According to PBEsol, MgTaSb in P4/nmm (remark: doubtful: the cell is unstable against strain in DFT) has an elastic constant C11 of 79.86 GPa, an elastic constant C12 of 121.0 GPa, an elastic constant C13 of 60.49 GPa, an elastic constant C33 of 162.1 GPa and an elastic constant C44 of 1.95 GPa. According to SevenNet-0 (machine-learned potential), BaSr₂Ca₃Mg₆ in C2/m has a bulk modulus of 20 GPa. According to PBEsol+D3(BJ), In3Al2N5 in I-4m2 has a calculated band gap of 0.55 eV. As measured, Al0.40In0.60N (alloy, P63mc) has an optical gap of 2.3 eV (film, 298 K, apparent gap, high residual carrier concentration, optical transmittance). According to PET-OMat-S (machine-learned potential), Pt2Ni2Cu3Ru in Fmmm has a transverse speed of sound in a polycrystal of 2.346 km/s and an elastic Debye temperature of 334.5 K. At the HSE06 level, MgNi₃Sc₄ in Im3̄m shows a calculated band gap of 0.00 eV. At the PBEsol level, AlBNP in P3m1 (ε_biax = +1.5% in the (0001) plane) shows a volume of 11.7 Å³ per atom. According to PBEsol, InGa3Al4Sb8 in R3m has a density of 4.931 g/cm³, a mean distance to the nearest neighbour of 2.664 Å, a lattice constant a of 4.376 Å, a lattice constant c of 85.64 Å and a mean distance from the Sb site to its 4 nearest neighbours of 2.679 Å. At the PET-OMAD-S (machine-learned potential) level, W₈NbMo in P1̄ (remark: without LO-TO splitting) shows a top optical phonon of 250 cm⁻¹.